First-principles data

Task: estimate the PBEsol ΔSCF on r2SCAN+rVV10 geometries result for a Hf atom (in Cl2Hf; bonded to 2 Cl, and to 2 O of the surface) of the adsorbed product of the step O-H* + O-HfCl3* → (O)2HfCl2* + HCl (earlier: HfCl4 binds at O-H and loses Cl as HCl) on hydroxylated monoclinic HfO2(-111), with 2.3 terminal OH and 2.3 bridging OH per nm² (coverage 0.76 per nm²) (remark: its lab check passed, but had no case like this; the product may have lower forms; less sure for a transition metal in a compound).
Answer: core-level Hf 4f7/2 binding-energy shift (relative to the substrate's own line) 0.40 eV